Calculated properties

| Crystal | Symmetry | System | Theory | Remark | Result |
|---|---|---|---|---|---|
| ordered Hf<sub>0.5</sub>Zr<sub>0.5</sub>O<sub>2</sub> | Pc, No. 7 | Hf-site Ga complexed with Zr-site Al (Ga<sub>Hf</sub>–Al<sub>Zr</sub>), defect with net charge -2 in the polar orthorhombic polymorph, (001) planes occupied alternately by hafnium and zirconium | r2SCAN meta-GGA | such values missed their lab check, which had only other elements | initial-state Zr 3d binding-energy shift from the perfect crystal (one atom 3.0 Å from the defect's centre) -0.24 eV; initial-state Zr 3d binding-energy shift from the perfect crystal (one atom 4.5 Å from the defect's centre) -0.49 eV |
| cubic boron arsenide | F-43m, No. 216 | vacant As site complexed with B-site Be (Va<sub>As</sub>–Be<sub>B</sub>), charge 0, atom: As with 3 B at 2.06 to 2.09 Å and 1 Be at 2.18 Å, 2.2 Å from the defect | PBEsol ΔSCF on r2SCAN geometries | such values missed their lab check; one k-point can split like atoms by about 0.3 eV | core-level As 3d binding-energy shift (relative to the perfect crystal) -0.60 eV |
| Al8SbAs7 | F-43m | C on As's site, an ordered alloy, on the 24g site with 4 Al neighbours at a mean 2.47 Å, with the pure elements as reservoirs | HSE06 hybrid DFT | not checked against measurements | formation energy with Fermi level in mid gap 2.22 eV; most stable charge with Fermi level in mid gap -1 e; formation energy with Fermi level at valence band top (charge -1) 3.05 eV |
| O vacancy defect near the interface of an amorphous SiO<sub>2</sub> film with a β-Ga<sub>2</sub>O<sub>3</sub>(-201) substrate | - | 0.9 Å into β-Ga<sub>2</sub>O<sub>3</sub> from interface 2, site bonded to 3 Ga | HSE06 hybrid DFT | one site in one model; shallow levels aren't counted | stable charge with the Fermi level at the VBM of β-Ga2O3 2 e; stable charge with the Fermi level at the CBM of β-Ga2O3 0.00 e |
| OH-terminated amorphous InGaZnO<sub>4</sub> (6.9 OH nm⁻²) | - | band of the Si-H stretch of SiH3 bonded to O (the highest in wavenumber of 3 such; one mode per cell) at the reacting site after the step O-H* + SiH3(NiPr2) → O-SiH3* + HNiPr2, 1.2 nm² supercell | DFT (PBEsol) | not checked against measurements; one small patch, and a learned potential made the glass; the product may have lower forms | infrared intensity (per cell, field normal to the surface) 43 km/mol |
| gas-phase abstraction Al(CH<sub>3</sub>CH(CH<sub>3</sub>)O)(CH<sub>3</sub>)<sub>2</sub> + O → Al(CH<sub>3</sub>C(CH<sub>3</sub>)O)(CH<sub>3</sub>)<sub>2</sub> + OH | - | - | transition-state theory with Eckart tunneling on ωB97M-V//ωB97X-D3(BJ) | in ωB97M-V at 300 °C it's limited by collisions, so only an upper bound; overstated, as the saddle lies below the reactants; the pair may be trapped as a complex | log10 of the reaction probability per collision (100 °C, high-pressure limit) 0.0; log10 of the reaction probability per collision (200 °C, high-pressure limit) 0.0; log10 of the reaction probability per collision (300 °C, high-pressure limit) 0.0; log10 of the reaction probability per collision (400 °C, high-pressure limit) 0.0 |
| a-InGaZnO (In:Ga:Zn = 5:1:3) | - | O atom (neighbours Zn at 1.87 Å (which has 4 O), In at 2.08 Å (5 O), In at 2.12 Å (5 O); 2.62 Å from the defect) at an O vacancy holding one H (charge -1; as H on metal; the missing O was bonded to 3 In and 1 Zn; nearest metals In at 2.0 Å, In at 2.0 Å, Zn at 2.3 Å, In at 2.5 Å and In at 3.7 Å) | r2SCAN ΔSCF | not checked against measurements; a learned potential made the glass; it may ionize in a larger cell; metals trap two of the electrons, and in HSE06 such forms are almost never as stable as charge +1; without the cell's charged background, about 0.2 eV higher per unit of positive charge | core-level O 1s binding-energy shift (relative to its element's mean in the defect-free film) -0.64 eV |
| clean Al(111) surface | - | band of the Al-Si stretch of Si bonded to Al and three C (mixed with the motion of the slab's own bonds; 2 modes per cell) at the reacting site before the step SiMe3* → SiMe2* + Me* (earlier: SiMe3(NMe2) dissociates at its bond to NMe2), 1.1 nm² supercell | DFT (PBEsol) | not checked against measurements | infrared intensity (per cell, field normal to the surface) 1.3 km/mol |
| β-Si<sub>3</sub>N<sub>4</sub>(0001) surface with 6.0 NH<sub>2</sub>/nm² and 6.0 NH/nm² | - | reaction N-TaCl4* + N2H4 → N-TaCl3(NHNH2)* + HCl (co-reactant's ligand exchange; following N-H* + TaCl5 → N-TaCl4* + HCl; the grafted Ta is bonded to one N of the surface; one surface proton has also moved), 1.50 nm² surface cell | rev-vdW-DF2//r2SCAN+rVV10 | r2SCAN+rVV10 missed its lab check on barriers; a higher saddle may lie on the way; other bonds change too | activation barrier (from the adsorbed state) 1.15 eV; transition-state energy (relative to the separated reactants) 0.24 eV; reverse barrier (from an intermediate) 0.41 eV |
| gas-phase abstraction Ru(C2H5)Cp(CO)2 + O → Ru(C2H4)Cp(CO)2 + OH | - | - | PW6B95-D3(BJ)//ωB97X-D3(BJ) | the same calculation in ωB97M-V missed its lab check on activation energies | activation enthalpy at 298 K (from separated reactants, triplet path) -9.8 kJ/mol |
| diamond-cubic germanium | - | substitutional Si impurity complexed with a substitutional Sb impurity (Si<sub>Ge</sub>–Sb<sub>Ge</sub>), at the measured lattice, charge +1, atom: Sb with 1 Si at 2.58 Å and 3 Ge at 2.63 Å, part of the defect | PBEsol ΔSCF on r2SCAN geometries | such values missed their lab check, which had only other elements; one k-point can split like atoms by about 0.3 eV | core-level Sb 3d binding-energy shift (relative to Sb on Ge's site at charge +1) 0.03 eV |
| zinc-blende gallium antimonide | - | Ga-site vanadium, μ<sub>tot</sub>(q = 0) = 2 μB, μ<sub>tot</sub>(q = -1) = 3 μB | HISS | such values missed their lab check | emission width at 0 K (electron capture at charge 0) 0.09 eV; emission width at 0 K (hole capture at charge -1) 0.09 eV |